Calculated properties

Compound & Space group & Functional & Re(ε) at 633 nm & Imaginary relative permittivity (2nk) at 633 nm \\
\hline
HfRh4Zn3 & P4/mmm, tetragonal & r2SCAN & 6.1 & 19 \\
Sb4Te2Se & R-3m, rhombohedral & r²SCAN+rVV10 & 13 & 44 \\
Ta2V3Cr & R-3m, rhombohedral & r2SCAN & 5.3 & 43 \\
CaYPd4Ge2 & P-6m2, hexagonal & r2SCAN & -3.2 & 6.4 \\